compound & symmetry & system & theory & remark & result \\
\hline
Ta4N5 & I4/m & Cd interstitial (Cd_i) & PBEsol on r2SCAN geometries & not checked against measurements & Cd defect formation energy (reference: elemental bulk Cd) 4.32 eV \\
W2C & P-31m & substitutional Be impurity at the C site (BeC), most stable of the symmetry-inequivalent sites, chemical-potential limits from the pure elements or the onset of spontaneous vacancies, other compounds neglected & RPBE on r2SCAN geometries & not checked against measurements & dissolution energy of Be from bulk Be (W-rich) 1.47 eV; dissolution energy of Be from bulk Be (C-rich) 1.57 eV \\